DFT results

A C atom (bonded to H and 2 C; one of 5 alike) of intact adsorbed aniline on fluorinated monoclinic HfO2(001), with 7.6 bridging F per nm² (coverage 0.95 per nm²) was studied in HSE06 ΔSCF on r2SCAN+rVV10 geometries (remark: not checked against measurements; one of several forms of this termination; the surface is metastable, as it has a lower form), where its core-level C 1s binding-energy shift (relative to C bonded to H and 2 C in gaseous aniline, a mean over 5 such atoms) equals 0.25 eV.
Within r2SCAN on HSE06 geometries, the lithium-boron pair (Li(i)–B(Si)) in low quartz (SiO2) (charge -1, spin 1/2, about C1 symmetry, nucleus: O with 2 Si at 1.60 to 1.75 Å and 1 Li at 2.09 Å, 1.75 Å from the atom with the most spin) (remark: this charge is never the stable one; in a test radical the isotropic part was over 25% off the all-electron value) is found to have an isotropic ¹⁷O hyperfine coupling a of -209 MHz and an axial ¹⁷O hyperfine coupling b (A∥ = a + 2b) of -14.5 MHz.